compound	symmetry	case	theory	result
HfSe2	-	2D sheet	HSE06 hybrid DFT	theoretical band gap 1.13 eV
C2NbSi	R3m	N_C (next to 3 Nb and 1 Si), 1 out of 14	DFT (PBE)	length of lattice vector a 3.198 angstrom; c-axis length 16.69 angstrom; ⟨d⟩ from the doped site to its 4 NNs 2.004 angstrom; change in cell volume per atom -0.619 %
AlAsPt2Ti2	Pmn21	(100)-oriented surface, 7.7 Å thin film	DFT (PBEsol)	electron work function 4.36 eV
ordered Mg0.4Zn0.6O	C2/m	(100)-oriented surface, 3.4 Å thin film	DFT (PBE)	EA 4.18 eV